Calculated properties

With rVV10, we obtain for a 2D slab of α-zirconium diiodide (space group P2_1/m) (2 layers) a cleaving energy of 0.34 J/m2. Calculations on the (110) surface of Sc2In2GaN5 (space group C2/m) (12.1 Å film) with hybrid DFT (HSE06) yield a calculated E_g (direct) of 1.589 eV.